r2SCAN run on LiScSiO4 in Pnma finished: magnitude of the Sc quadrupole coupling constant = 18.7 MHz, highest ν_NQR(Sc) = 3.91 MHz, V_zz(Si) = -2.56 ×10²¹ V/m², η of the EFG at Si = 0.86
r2SCAN run on orthorhombic Zr2Mn2Sn in No. 65 finished: modulus of rigidity = 44.1 GPa, elastic modulus (E) = 114 GPa, Poisson's ratio σ = 0.29, density = 7.03 g/cm3, inverse volume compressibility = 89.5 GPa, A^U = 0.68
r²SCAN+U run on Ca2TaMoO6 in P21/c finished: B/G = 1.96, speed of sound (longitudinal) = 6.91 km/s, transverse elastic wave velocity v_t = 3.81 km/s, mean sound speed = 4.25 km/s, Debye temperature (Θ_D) = 548 K, minimal lattice thermal conductivity (k_min) = 1.5 W/(m·K)
r2SCAN run on cubic K2NiFe(CN)6 finished: electron band mass = 4.30 m0
r2SCAN run on tetragonal La5Au2Sb in No. 140 finished: E_form = -0.83 eV atom⁻¹
r²SCAN shifted to the HSE06 gap run on Rb4CaZn3F12 in Im-3m finished: static refractive index n(0) = 1.49, optical dielectric constant = 2.22, optical constant n at 589 nm = 1.50, Abbe number = 99, direct absorption onset at α = 1 μm⁻¹ = 8.43 eV, theoretical optical absorption onset relative to E_g = 1.48 eV
r²SCAN+U shifted to the HSE06 gap run on triclinic Mn5OF11 in No. 1 finished: refractive index at 589 nm at 51° to the c axis = 1.47, refractive index at 589 nm in a direction 17° from the b axis = 2.18, refractive index for 589 nm light polarised at an angle of 39° to the a-axis = 2.56
r2SCAN run on orthorhombic Y5NiIn2 in No. 55 finished: Ni atomic magnetic moment μ(Ni) = -0.11 Bohr magnetons